Simulation summary

crystal  symmetry  case  method  remark  result
intermetallic Fe₃Al₅  P4/mmm, No. 123  (110) surface plane, 4.1 Å thick film  r2SCAN meta-GGA  -  work function 4.40 eV
intermetallic Mn₂Fe₅Ni₇  P4/mmm, No. 123  Ag atom occupying a Ni lattice site (Ag_Ni) (site 2 of 4), Ag doping level: 14.3%  r2SCAN meta-GGA  -  density of states within about 0.4 eV of the Fermi level 0.585 states/eV per atom; spin polarisation near the Fermi level -42.09 %; largest spin moment on one atom 3.481 μB
lanthanum aluminum oxide (LaAl₃O₆)  C2/c, No. 15  -  PBEsol+D3(BJ)  doubtful: it includes the strain energy of another functional's geometry  formation energy -3.09 eV/atom
iron gallium silicide (Fe₅Ga₂Si)  I4/mmm, No. 139  Sb atom occupying a Si lattice site (Sb_Si), on 1 of 4 sublattice sites  PBEsol+DMFT  -  largest lasting moment of a d shell in the paramagnet 2.240 μB; largest instantaneous moment of a d shell 2.534 μB
cesium potassium palladium hydride (CsKPdH₆)  F4̄3m, No. 216  -  r2SCAN meta-GGA  -  shear modulus (Hill average) 5.34 GPa; Young's modulus (Hill average) 14.26 GPa; energy of mixing from K2PdH6 and Cs2PdH6 in the Fm-3m structure 20.43 meV/atom; Poisson's ratio (Hill average) 0.336; longitudinal speed of sound in a polycrystal 2.724 km/s; transverse speed of sound in a polycrystal 1.355 km/s
MnIr2Al4  R-3m  (0001) surface, 13.4 Å film  optB88-vdW  -  density of states within about 0.2 eV of the Fermi level 0.477 states/eV per atom; spin polarisation near the Fermi level -43.33 %; largest spin moment on one atom 2.976 μB
LiOH  P4/nmm  neutral Li interstitial, 48-atom cell, from the pure elements  MS-PBEl  doubtful: it includes the strain energy of another functional's geometry  formation energy 1.43 eV
intermetallic FeIr₄Al₃  P4/mmm, No. 123  neutral Al monovacancy (V_Al) (site 2 of 3), calculated in a cell of 32 atoms  PBEsol+DMFT  -  largest lasting moment of a d shell in the paramagnet 2.942 μB; largest instantaneous moment of a d shell 3.083 μB
tantalum tin sulfide (TaSn₃S₈)  P2/m, No. 10  neutral S monovacancy (V_S) (site 4 of 4), calculated in a cell of 24 atoms  HSE06+D3(BJ)  -  density of states within about 0.4 eV of the Fermi level 0.199 states/eV per atom
intermetallic RhCo₄Al₅  P4/mmm, No. 123  Cu atom occupying a Rh lattice site (Cu_Rh), on 1 of 4 sublattice sites  DFT (PBEsol)  -  substitution energy 1.76 eV
lanthanum yttrium selenide (LaY₄Se₅)  R3̄m, No. 166  (112̄0) surface plane, 6.1 Å thick film  HSE06 hybrid DFT  doubtful: it includes the strain energy of another functional's geometry  surface energy 0.87 J/m2
Ca₃Co₂MnP₆Ru₃  F222, No. 22  -  PET-OMat-S (machine-learned potential)  -  bulk modulus 81 GPa
SeTeW  C2/m, No. 12  atomically thin sheet, 1 layer thick  HSE06+D3(BJ)  -  computed band gap 0.00 eV
CoSn4  P4/nbm  (101) surface, 8.3 Å film  HISS+SOC  -  work function 4.60 eV
potassium niobium oxide (KNbO₃)  Amm2, No. 38  neutral Nb-on-K antisite (Nb_K), calculated in a cell of 30 atoms  AM05  doubtful  net spin moment of the cell 0.337 μB; largest spin moment on one atom 0.258 μB
intermetallic Ti₅Mo  P1̄, No. 2  (001) surface plane, 19.8 Å thick film  MACE-MPA-0 (machine-learned potential)  -  surface energy 1.71 J/m2
KTe  P63/mmc  (11-20) surface, 11.1 Å film  HSE06 hybrid DFT  -  computed smallest direct gap 1.614 eV
Rh5Pt2  I4/mmm  (001) surface, 13.4 Å film  r2SCAN+SOC  -  density of states within about 0.2 eV of the Fermi level 1.298 states/eV per atom
intermetallic FeCo₂Ni₂  R3m, No. 160  -  MEAM (force field)  -  bulk modulus 209 GPa
Pb₃Se₂Sn₃Te₄  C2/m, No. 12  -  MS-B86bl  -  computed gap between filled and empty levels 0.164 eV
intermetallic Mg₃HfNi₄  P4/mmm, No. 123  (110) surface plane, 8.7 Å thick film  DFT (PBEsol)  -  work function 3.96 eV
barium niobium oxide (BaNb₇O₉)  P4/mmm, No. 123  Ag atom occupying a Nb lattice site (Ag_Nb) (site 3 of 3), Ag doping level: 14.3%  HSE06 hybrid DFT  -  density of states within about 0.4 eV of the Fermi level 0.166 states/eV per atom
CN₂O₂Sm₂  P3̄m1, No. 164  -  MACE-MPA-0 (machine-learned potential)  -  formation energy -2.25 eV/atom
magnesium nickel oxide (Mg₅NiO₆)  C2/m, No. 12  neutral Mg monovacancy (V_Mg) (site 1 of 3), calculated in a cell of 36 atoms  r2SCAN+rVV10  -  computed widest gap near the Fermi level 1.839 eV; computed gap between filled and empty levels 0.000 eV